First-principles data

According to r2SCAN+rVV10, Cu(NH3)2CO3 [P21/c] has a net spin moment of 0.00 μB/atom.